Simulation summary

crystal  space group  case  theory  volume [Å³/atom]
WTaCSi  C2/m  (001) biaxial strain, ε = +1.2%  DFT (PBEsol)  13.1